Q: What does the study of doping limits (r2SCAN+rVV10, against HSE06's band edges) give for In2GeS (I-42d, tetragonal)?
A: The n-type doping limit (E_CBM − EF) is -0.642 eV and the E_pin(p-type) − E_VBM is 0.41 eV.

Task: estimate the r2SCAN+U result for VRb2O3 (Cmce, orthorhombic).
Answer: density ρ 3.84 g/cc and decomposition energy (negative if stable) 53 meV/atom

Task: estimate the r2SCANh result for Ti15Sr8Ba8GeO48 (Imm2, orthorhombic).
Answer: theoretical band-gap energy 3.1 eV

Task: estimate the the study of adsorption in HSE06 (starting from r2SCAN's structures) result for a (001)-oriented Ni2MgLa surface (Pmma, orthorhombic).
Answer: HSE06-calculated hydrogen adsorption energy ΔE_H -0.74 eV, HSE06-calculated sulfur adsorption energy ΔE_S -2.687 eV and HSE06 adsorption energy of H relative to that of S 1.94 eV

Task: estimate the r2SCAN result for Zn2Ti3O (P4132, cubic).
Answer: theoretical band-gap energy 0.0 eV

Q: What does r2SCAN give for CdMgGe2P4 (I-4, tetragonal)?
A: The bulk modulus B is 73 GPa.

Q: What does RPBE give for SmAgAs2 (Pnma)?
A: The ΔE_CO* (RPBE) is -0.41 eV.

Task: estimate the r2SCAN result for a (211)-oriented Al4ZnNi surface (I4/mcm, tetragonal) (NSP calculation).
Answer: work function 4.3 eV

Task: estimate the r2SCAN result for Ga4GeS4 (Pa-3).
Answer: bulk modulus B 44 GPa

Task: estimate the r2SCANh result for Ag16Be7CrGe8S32 (I-4) (remark: the magnetic order is undecided).
Answer: magnetization M 0.1 μB per atom

Q: What does HSE06 give for V12Ag11CaF72 (C2/m, monoclinic)?
A: The theoretical band-gap energy is 0.0 eV.

Task: estimate the r2SCAN+rVV10 result for AgZn2O4B (P1, triclinic).
Answer: density ρ 4.74 g/cc, decomposition energy (negative if stable) 83 meV/atom and crystal binding energy relative to isolated atoms 4.66 eV/atom

Task: estimate the r2SCAN result for Co2SiO4 (Fd-3m).
Answer: E_form -1.9 eV/atom
Experimentally, Co2SiO4 (orthorhombic, Pnma) has a formation enthalpy of -1411 kJ/mol.

Q: What does r2SCAN give for the (11-20) surface of HfFe3Co8Ga4 (R-3m) (remark: on (11−20), next to Co, Fe and Hf)?
A: The r2SCAN activation energy for dissociation of adsorbed N2 is 1.85 eV, the activation barrier Ea for dissociative adsorption of N2(g) calculated with the r2SCAN functional is 0.75 eV, the r²SCAN co-adsorption energy of adjacent N2 fragments is -1.89 eV and the r2SCAN TS energy for N2 dissociation relative to the gas-phase molecule and clean surface is 0.753 eV.

Task: estimate the r2SCAN+rVV10 result for Hg24Zn7ReSe32 (I-42m).
Answer: density ρ 7.59 g/cc, decomposition energy (negative if stable) 70 meV/atom, crystal binding energy relative to isolated atoms 2.25 eV/atom and electronic DOS g(EF) 0.05 per eV per atom

Q: What does r2SCAN give for the (10-10) surface of Nb2SiC (P63/mmc)?
A: The work function is 4.1 eV.

Q: What does r2SCAN give for a (012)-oriented NbYN2 surface (Pnma, orthorhombic)?
A: The work function is 2.7 eV.

Task: estimate the r2SCAN result for Au4V (I4/m, tetragonal).
Answer: elongation of the equilibrium crystal shape 1.024, equilibrium crystal shape (ECS) flatness 1, area-averaged γ of the equilibrium crystal shape (ECS) 1.13 J/m^2, formation energy ΔEf for a 5 nm crystallite 0.065 eV/atom and sphericity of the equilibrium crystal shape 0.93

Task: estimate the r2SCAN+rVV10 result for AlInNa2S4 (I-4, tetragonal).
Answer: density ρ 2.75 g/cc, decomposition energy (negative if stable) 36 meV/atom and crystal binding energy relative to isolated atoms 3.85 eV/atom

Q: What does r2SCAN give for Ag16Hg8Ge7WS32 (P1, triclinic)?
A: The average volume per atom is 23 Å³/atom.

Q: What does py-sc-fermi, on r2SCAN+rVV10's energies with HSE06's band edges give for brownmillerite In2Sr2O5?
A: The log10 of the dissolved donor concentration in cm⁻³ is 17.3.

Q: What does r2SCAN give for theta-Al2O3 (C2/m)?
A: The modulus of rigidity is 113 GPa and the elastic modulus is 287 GPa.
In the lab, Al2O3 (R-3c) shows a shear modulus of 160 GPa (typical, >99% Al2O3 sintered ceramic). In the lab, Al2O3 (corundum, R-3c) shows a Young's modulus of 400 GPa (ceramic, sintered).

Task: estimate the r2SCAN result for a (110)-oriented A-site-ordered perovskite Mn4Cu3SmO12 surface.
Answer: oxygen adsorption energy calculated with the r²SCAN functional 1.713 eV, *OOH adsorption energy ΔE from r2SCAN 2.88 eV and difference in adsorption energy (O minus OOH) at the r2SCAN level -1.17 eV

Q: What does r2SCAN give for a neutral vacant Zr site in CuMnZr4 (P4/mcc, tetragonal)?
A: The change in total supercell magnetisation on introducing a vacancy is 0.00 μB.

Q: What does r2SCAN give for the (121) surface of ScHfAlSi2 (Imm2)?
A: The γ_surf is 1.5 J/m^2.

Task: estimate the r2SCAN result for a (10-12)-oriented Nb5Ge3C surface (P63/mcm, hexagonal).
Answer: γ_surf 2.2 J/m^2

Q: What does r2SCAN+rVV10 give for In2Tl2Rb (I4/mmm, tetragonal)?
A: The elongation of the equilibrium crystal shape is 1.05, the equilibrium crystal shape (ECS) flatness is 1, the fractional area of the dominant set of symmetry-equivalent faces on the Wulff polyhedron is 29 %, the area-averaged γ of the equilibrium crystal shape (ECS) is 0.53 J/m^2, the formation energy ΔEf for a 5 nm crystallite is -0.024 eV/atom and the sphericity of the equilibrium crystal shape is 0.97.

Q: What does r2SCAN give for AlTa16C8As7 (P-6m2, hexagonal)?
A: The average volume per atom is 14 Å³/atom.

Q: What does HSE06 give for CsZn2BO3Cl2 (R32, rhombohedral)?
A: The theoretical band-gap energy is 5.6 eV.

Q: What does r2SCAN give for MnBa2O4 (Pnma, orthorhombic)?
A: The largest site-resolved magnetic moment is 2.17 μB, the magnetization is 0.00 T and the energy of the lowest non-ferromagnetic order relative to the ferromagnetic state is -8 meV per magnetic atom.

Task: estimate the band alignment (HSE06, as a correction to r2SCAN) result for the (100) surface plane of wakefieldite (VYO4).
Answer: conduction-band discontinuity ΔEC with respect to InP (HSE06 hybrid functional) 0.03 eV, hole barrier height Φh from InP (HSE06) 3.10 eV and limiting energy barrier from InP at the lowest-energy facet with the HSE06 hybrid functional 0.03 eV

Task: estimate the r2SCAN result for GdKSe4 (P4/nbm, tetragonal).
Answer: density ρ 5.17 g/cc, decomposition energy (negative if stable) 4 meV/atom and crystal binding energy relative to isolated atoms 3.84 eV/atom